dehydrated amorphous SiO2 surface exposing strained silicon atoms and bearing 1.4 free OH groups per square nanometer, Br atom (bonded to Si of the surface; accepting an H bond from O) of reacted HfBr4 (split into Br3Hf (on O and Si) and Br (on Si)), areal coverage of 0.69 per square nanometer | HSE06 ΔSCF on r2SCAN+rVV10 geometries (remark: its lab check passed, but had no case like this; one small patch, and a learned potential made the glass; the surface is metastable, as it has a lower form; other products may be lower) | Br 3d5/2 XPS peak position on a binding-energy scale zeroed at the adsorbate-free surface's vacuum level and calibrated with one measured line 75.91 eV
gas-phase dissociative ionization e⁻ + WF5(OSiMe3) → WF4(OSiMe3) + F⁺ + 2 e⁻ | PBE0-D3(BJ)//ωB97X-D3(BJ) (remark: not checked against measurements) | reaction threshold energy from thermochemistry at 0 K 22.39 eV
cleavage of fluorine from surface-bound SiClF3, with SiClF2 and F both staying adsorbed, on CoSi2(111) terminated by silicon | r2SCAN+rVV10//rev-vdW-DF2 (remark: not checked against measurements) | ΔE of reaction with adsorbates at infinite separation -0.58 eV
amorphous Si4O5N2, reaction Si-N + HF → Si-F + H-N of one molecule with one Si-N bond, at one 1.73 Å bond picked as typical, with the attacked Si bonded to 2 O and 2 N, and the leaving N to 3 Si at angles of 131° and 131° to the bond | PBE0-D3(BJ) on r2SCAN+rVV10 geometries (remark: a learned potential made the glass; the attacked bond doesn't fully break) | computed cell bandgap at the Γ point after the reaction 5.89 eV
out-diffusion of nitrogen at the (0001) face of ruthenium, least strongly bound atom of the N adlayer (10.5 nm⁻², 6 per cell), from its lowest-energy site within 2.15 Å below the surface to its lowest-energy adsorption site, other adatoms remaining on the surface | rev-vdW-DF2 + harmonic transition-state theory (remark: not checked against measurements) | log10 k (k in s⁻¹) at 200 °C -1.5 | log10 k (k in s⁻¹) at 300 °C 1.1 | log10 k (k in s⁻¹) at 400 °C 2.9
Si-Si bond cleavage in SiH2F-SiH3 (a cluster model of silicon) by F⁻ in aqueous solution, associative pathway, 3 additional explicit waters, etchant concentration 1 mol/L | r2SCAN-D4/SMD//B3LYP-D4 (remark: this method missed its lab check; the change with temperature is unreliable; rough, as its top isn't a saddle) | log₁₀(k_TST/s⁻¹) per bond (80 °C, [etchant] = 1 M) 1.3
tetragonal (P42/nmc) ZrO2 with Ga on 6.25% of the cation sites, Sc on 6.25% of the cation sites and compensating vacancies on 3.12% of the O sites, stress-free, one quasi-random Zr28Ga2Sc2O62 cell | r2SCAN+rVV10 | effective CN of O 3.4 | average bond length of O 2.140 angstrom
YZn3 in Pnma, #62, relaxed using the r2SCAN functional, b the shortest axis and c the longest | LAK | ballistic-limit conductance per cross-sectional area, current crossing the (001) plane 0.318 ×10¹⁵ S/m² | ballistic-limit conductance per cross-sectional area, current crossing the (100) plane 0.431 ×10¹⁵ S/m² | ballistic-limit conductance per cross-sectional area, current crossing the (010) plane 0.484 ×10¹⁵ S/m² | ballistic-limit conductance per cross-sectional area, current crossing the (110) plane 0.470 ×10¹⁵ S/m² | ballistic-limit conductance per cross-sectional area, current crossing the (101) plane 0.435 ×10¹⁵ S/m² | ballistic-limit conductance per cross-sectional area, current crossing the (011) plane 0.470 ×10¹⁵ S/m²
surface reaction SiHBr2_ads → SiHBr_ads + Br_ads on single-crystal Mo(111) | rev-vdW-DF2 (remark: this method missed its lab check; a reactant or product has no intact minimum; further bonds break past the saddle) | Ea from the adsorbed reactant 0.13 eV
substitutional ruthenium on an tantalum site in a-Ta2N, mean of the per-site values | RPBE on r2SCAN geometries (remark: not checked against measurements; a learned potential made the glass) | E_sub (vs. bulk Ru and bulk Ta) 1.00 eV
amorphous oxide with a metal composition of In:Ga:Zn = 1:3:6, O atom (bonded to 1 In, 1 Ga and 1 Zn at 1.83 to 2.09 Å) (the higher in coupling of 2 such), quenched structure 4, no defects | r2SCAN with semicore states (remark: such values missed their lab check; a learned potential made the glass) | electric quadrupole coupling constant C_Q of the O-17 nucleus 5.37 MHz
zinc-blende GaP, In_Ga defect, most stable geometry for each charge state | DD-r2SCAN (remark: not checked against measurements) | elastic dipole P at charge 0, with Pij = P δij (positive for expansion of the host) 5.6 eV
H-passivated 4H-SiC(0001) surface with bilayer steps, reaction SiH4(g) + H* → SiH3* + H2(g) (exchange with a surface group; the molecule's Si atom gives one of its own H atoms to the leaving group, and takes the surface's) at a surface C atom at a step's edge, in-plane supercell area 2.62 nm² | RPBE//r2SCAN+rVV10 (remark: not checked against measurements; a higher saddle may lie on the way; the saddle covers only a later part of the step) | Ea (relative to the adsorbed state) 3.30 eV | ETS − E(separated reactants) 3.40 eV | reverse activation energy from the adsorbed products 2.55 eV | energetic span δE, max(Ej − Ei) with state j after state i, desorption included 3.40 eV
interstitial Rh solute atom in hydrogen-containing amorphous silicon nitride (SiN:H, 20% H), electron chemical potential at midgap | DFT (r2SCAN) (remark: not checked against measurements; the glass is a bond-switching model; no lower charge was tried) | minimum-energy charge state q -1 e
the aqueous conversion of [Ag(C2O4)(H2O)2]⁻ (roughly tetrahedral, singlet, ligand bound by 2 carboxyl O) to [Ag(C2O4)(H2O)]⁻ (T-shaped, singlet, ligand bound by 2 carboxyl O), balanced by liquid water; ligand, in any protonation state: oxalate | LC-ωPBE-D3(BJ)/SMD//B3LYP-D4 with no outer waters (remark: not checked against measurements) | standard Gibbs free energy change at 25 °C 2.8 kJ mol⁻¹
gas-phase dissociation ZnMeCl⁺ → ZnCl + CH3⁺ | ωB97M-V//ωB97X-D3(BJ) (remark: not checked against measurements) | dissociation energy at 0 K 2.62 eV
Si-I, Co_Si defect, charge -1, spin 1, about Cs symmetry, nucleus: Si with 4 Si at 2.34 to 2.36 Å, 3.9 Å from the atom with the most spin | hybrid DFT (HSE06) (remark: the isotropic part lacks core polarization) | isotropic hyperfine constant a(²⁹Si) -9.78 MHz | anisotropic part b of the silicon-29 hyperfine interaction (where A∥ = a + 2b) -1.26 MHz
bare (100) face of TiN, reaction MoO2Cl2 → MoO2Cl* + Cl* at a full inhibitor layer of bis(dimethylamino)dimethylsilane (bound by SiMe2(NMe2)2 → SiC4H12N* + C2H6N*; 1.1 per nm²), less one molecule per cell,, in-plane cell area 1.78 nm² | rev-vdW-DF2//r2SCAN+rVV10 (remark: not checked against measurements; its electronic state is in doubt) | energy of the transition state with respect to the separated reactants -3.59 eV | activation energy Ea referenced to the adsorbed state 0.83 eV | shift of the transition-state energy by the inhibitor, inhibited less uninhibited surface, each at its best site -0.34 eV | adsorbed-product state energy with respect to the isolated reactants -3.82 eV
the gas-phase oxidative addition Ru(dmbd)(CO)2 + CH3CH2I → Ru(C2H5)(dmbd)I(CO)2, dmbd: 2,3-dimethylbutadiene | PBE0-D3(BJ)//ωB97X-D3(BJ) (remark: the same calculation in ωB97M-V missed its lab check on activation energies; backside and radical paths weren't searched) | enthalpy barrier at 298 K with respect to the free reactants on the singlet potential energy surface 46.2 kJ mol⁻¹
amorphous InGaZnO4 bearing 6.9 OH groups per square nanometer, Si atom (bonded to 3 H and N, and to O of the surface) of intact adsorbed SiH3(NMe2), areal coverage of 0.86 per square nanometer | PBEsol ΔSCF on r2SCAN+rVV10 geometries (remark: not checked against measurements; one small patch, and a learned potential made the glass; the surface is metastable, as it has a lower form; partly dissociated, with a bond stretched by over 18%) | core-level Si 2p3/2 binding-energy shift (relative to Si bonded to 3 H and N in gaseous SiH3(NMe2)) -1.02 eV
cyclo[CH(SiCl)CHCHCHCH]* → Cp(ads) + SiCl* on the Ni/Si-terminated (111) surface of NiSi | r2SCAN+rVV10//rev-vdW-DF2 (remark: the same calculation in rev-vdW-DF2 missed its lab check; the saddle has no imaginary mode on a rigid slab) | Ea from the adsorbed reactant 0.65 eV
unsupported (001) nanosheet comprising 8 cationic layers of orthorhombic Pca21-HfO2, polar direction c, 26 Å² surface cell with 1 F⁻ attached to the positive face and 1 O exchanged for F on the negative face | r2SCAN+rVV10 (remark: not checked against measurements) | interlayer relaxation between cation layers 7 and 8 relative to the bulk (numbered from the positive polar surface) -1.0 %
dissociation step *CNH2 → *NH2 + *C on the Al-terminated (110) facet of Al3Ti | harmonic transition-state theory on rev-vdW-DF2 (remark: this method missed its lab check on barriers; a lower minimum than the products' lies just after the saddle) | log10 of the reverse rate coefficient in s⁻¹ per surface site at 300 °C, for unit coverages of the reacting species 0.2
interstitial F in amorphous In-Ga-Zn oxide (In:Ga:Zn = 3:1:2), charge -1, as a fluoride ion, with F bonded to Zn at 1.94 Å, In at 2.18 Å | DFT (r2SCAN) (remark: a learned potential made the glass) | highest harmonic LVM wavenumber of the defect in a rigid host 400 cm-1 | Bader partial charge on that fluorine -0.79 e